First-principles data

Crystal & Case & Functional & Remark & Result \\
\hline
OH-terminated α-cristobalite SiO$_2$(101) with 4.9 single Si-OH groups per nm² & those unreacted O-H bonds that were held in place (3 per cell) around the step O-HfCl3* + N2H4 → O-HfCl2(NHNH2)* + HCl (earlier: HfCl4 binds at O-H and loses Cl as HCl), in-plane cell area of 1.6 nm² & finite-field PBEsol & not checked against measurements; another conformer than in r2SCAN+rVV10; the product may have lower forms; each bond is taken as a local mode & summed infrared intensity of their stretches (after the step, field normal to the surface) 32 km/mol \\
Si(100)-(2×1):H with one H bonded to each Si of every dimer & those unreacted Si-H bonds that were held in place (7 per cell) around the step Si-H* + Si(nPr)(OMe)3 → Si-Si(nPr)(OMe)2* + MeOH, in-plane cell area of 1.2 nm² & finite-field PBEsol & not checked against measurements; the product may have lower forms; each bond is taken as a local mode & summed infrared intensity of their stretches (after the step, field normal to the surface) 77 km/mol \\
GaAs(110), with one OH on each top Ga and one H on each top As & those unreacted O-H bonds that were held in place (1 per cell) around the step O-H* + MoO2Cl2 → O-MoO2Cl* + HCl, 1.4 nm² cell & finite-field PBEsol & not checked against measurements; each bond is taken as a local mode & summed infrared intensity of their stretches (before the step, field normal to the surface) 9 km/mol \\
hydroxyl-terminated hexagonal La$_2$O$_3$(0001) with a surface OH density of 10.0 nm⁻² & those unreacted O-H bonds that were held in place (10 per cell) around the step O-H* + SiMe3(NMe2) → O-SiMe3* + HNMe2, in-plane cell area of 1.2 nm² & finite-field PBEsol & not checked against measurements; one of several forms of this termination; the product may have lower forms; each bond is taken as a local mode & summed infrared intensity of their stretches (after the step, field normal to the surface) 55 km/mol \\